Calculated properties

- SrEuZrTiO6 (F-43m): r2SCAN meta-GGA saturation magnetic polarisation J_s 0.63 T, spin polarization P at the Fermi energy 89 %
- NbZnSr2O6 (R-3): r2SCAN meta-GGA saturation magnetic polarisation J_s 0.093 T, spin polarization P at the Fermi energy -86 %